Calculated properties

crystal & space group & system & functional & a-axis lattice thermal conductivity [W m⁻¹ K⁻¹] & κL along b [W m⁻¹ K⁻¹] & c-axis phonon thermal conductivity kph [W m⁻¹ K⁻¹] \\
\hline
SmBS3 & Pna21 & at 300 K & r2SCAN & 1.6 & 1.4 & 1.9 \\